crystal & space group & method & volume [Å³ per atom] \\
\hline
HfSn$_{2}$GeO$_{8}$ & C2/m & OFR2 & 11.5 \\
CsK$_{2}$AgO$_{2}$ & I4/mmm & HSE06 hybrid DFT & 24.3 \\
Rh$_{3}$P$_{3}$I$_{5}$Cl & P31m & rVV10 & 25.7 \\
H2Cd2O3 & P-3m1 & BEEF-vdW & 12.3 \\